Q: What does LAK give for AgInSeS [Pm, monoclinic] (remark: doubtful: it includes the strain energy of another functional's geometry)?
A: The energy of mixing from AgInS2 and AgInSe2 in the Pmn21 structure is 4.697 meV/atom.